{"formula": "LaTiTaGe2", "sg": "I-4m2", "xc": "r2SCAN", "net magnetic moment [μB per atom]": 0.0}
{"formula": "CaScMg2", "sg": "P4/mmm", "xc": "r2SCAN", "net magnetic moment [μB per atom]": 0.1}
{"formula": "CuMnSnSe4", "sg": "Imma", "xc": "r2SCAN", "net magnetic moment [μB per atom]": 0.6}
{"formula": "Mn3S4", "sg": "P-1", "xc": "r2SCAN", "net magnetic moment [μB per atom]": 0.0}